{"compound": "a-SiO2 (4.1 OH/nm²)", "system": "band of the symmetric N-C stretch of CH3 bonded to N (one mode per cell) at the reacting site before the step O-H* + O-SiMe2(NMe2)* → (O)2SiMe2* + HNMe2 (earlier: SiMe2(NMe2)2 binds at O-H and loses NMe2 as HNMe2), cell area 1.5 nm²", "method": "rev-vdW-DF2", "remark": "not checked against measurements; one small patch, and a learned potential made the glass", "integrated IR absorption intensity per cell, polarised along the surface normal [km/mol]": 0.0}
{"compound": "hydroxylated (001) surface of monoclinic HfO2 with 7.6 bridging OH groups per nm²", "system": "band of the bend of OH bonded to two Hf (mixed with the symmetric Hf-O stretch of O bonded to two Hf; the 5th highest in wavenumber of 5 such; one mode per cell) at the reacting site after the step O-H* + (O)2HfCl2* → (O)3HfCl* + HCl (earlier: HfCl4 binds at O-H and loses Cl as HCl, then the grafted group loses Cl as HCl to another O-H; one surface proton had also moved), cell area 1.1 nm²", "method": "r2SCAN+rVV10", "remark": "not checked against measurements; the product may have lower forms; less sure, as it couples to atoms that were held", "integrated IR absorption intensity per cell, polarised along the surface normal [km/mol]": 47}